Calculated properties

| Crystal | Space group | Case | Functional | Remark | Result |
|---|---|---|---|---|---|
| diffusion of the pair of substitutional Cu and a vacancy on Al sites along the Σ5 (310)[001] symmetric tilt grain boundary in L12 Al3Sc | - | - | PBEsol | not checked against measurements | ΔE_m ([001]) 1.21 eV; ΔE_m ([1-30]) 2.21 eV; migration barrier along the easiest direction, referenced to bulk 0.05 eV; migration barrier in the easiest direction minus the bulk's, plus the segregation energy -1.64 eV |
| PtAl2 | Fm-3m | vacancy-mediated migration of molybdenum, on the Al sublattice, in a pair with one Al vacancy | r2SCAN | not checked against measurements; activation energies built on it missed their lab check | 3D migration barrier 1.46 eV; E_saddle,max (solute hops) − E_min (solute–vacancy pair) 1.46 eV |
| diffusion of the pair of substitutional Ge and a vacancy on Si sites along the (211) twin boundary in C11b WSi2 | - | - | r2SCAN | not checked against measurements | ΔE_m ([1-20]) 1.61 eV; ΔE_m ([21-5]) 1.61 eV; migration barrier along the easiest direction, referenced to bulk 0.79 eV |
| Nb2N | P-31m | Pt migration by the vacancy mechanism, on Nb's site, paired with a vacancy of Nb | RPBE on r2SCAN geometries | not checked against measurements; activation energies built on it missed their lab check | activation energy for migration within the (001) plane 2.95 eV; E_m (3D), upper bound 2.96 eV; E_saddle,max (solute hops) − E_min (solute–vacancy pair) 0.78 eV |
| theta-Al2O3 | C2/m | gold hopping between interstitial positions, path: the lowest for long-range travel along one line, charge +1 | PBEsol | not checked against measurements | activation energy for migration 0.38 eV |
| diffusion of the interstitial Cu along the Σ7 (321)[-111] symmetric tilt grain boundary in rock-salt TiN | - | - | RPBE | not checked against measurements | ΔE_m ([-111]) 2.21 eV |
| cubic Y2O3 | Ia-3 | K migration by the interstitial mechanism, path: the lowest for long-range travel, charge +1 | HSE06 | not checked against measurements | activation energy for migration 1.55 eV; migration volume (positive if pressure raises the barrier) 5.2 Å3; strain derivative of the migration barrier for biaxial strain in the (001) plane (tensile positive), minimum over orientations -119 meV/%; strain derivative of the migration barrier for biaxial strain in the (001) plane (tensile positive), maximum over orientations -3 meV/%; lowest (signed) strain coefficient of the migration energy among orientations, under uniaxial tension along [110] -94 meV/%; (∂E_m/∂ε)_max over orientations, uniaxial stress along [110], tension positive 65 meV/% |
| TaN | P-62m | Ru migration by the vacancy mechanism, on Ta's site, paired with a vacancy of Ta | r2SCAN | not checked against measurements; activation energies built on it missed their lab check | migration barrier E_m (∥ [001]) 3.53 eV; E_m (3D), upper bound 4.72 eV; E_saddle,max (solute hops) − E_min (solute–vacancy pair) 1.57 eV |
| RhSi | Pnma | vacancy-mediated migration of aluminum, Si-site species + V_Si pair, cell setting with b < a < c | RPBE on r2SCAN geometries | not checked against measurements; activation energies built on it missed their lab check | migration barrier E_m (∥ [010]) 0.84 eV; E_m (3D), upper bound 1.67 eV; E_saddle,max (solute hops) − E_min (solute–vacancy pair) 0.76 eV |
| TiSi | Pnma | Hf migration by the vacancy mechanism, on Ti's site, paired with a vacancy of Ti, axes b < c < a | PBEsol on r2SCAN geometries | not checked against measurements; activation energies built on it missed their lab check | migration barrier E_m (∥ [010]) 3.54 eV; E_m (3D), upper bound 4.06 eV; E_saddle,max (solute hops) − E_min (solute–vacancy pair) 3.30 eV |
| RuSi | Pm-3m | tungsten hopping between interstitial positions | PBEsol on r2SCAN geometries | not checked against measurements | 3D migration barrier 1.44 eV; solution energy at the highest saddle point, relative to bulk W 9.74 eV; E_int − E_min, with E_int for the true interstitial and E_min for the lowest-energy form, on a host site 0.97 eV; diffusion barrier between interstitial sites, excluding paths that rest on a host atom's site 0.50 eV |
| diffusion of the pair of substitutional Cl and a vacancy on Si sites along the coincidence interface of Si-terminated NiSi2(111) with Ti-terminated TiN(111) | - | matched at 7:12 surface cells, rotated by 10.9°, TiN strained by -2.8% and -2.8% | r2SCAN | this method missed its lab check; an idealized interface | ΔE_m ([-101]) 2.70 eV; ΔE_m ([1-21]) 2.70 eV; migration barrier along the easiest direction, referenced to bulk 0.90 eV; migration barrier in the easiest direction minus the bulk's, plus the segregation energy 0.04 eV |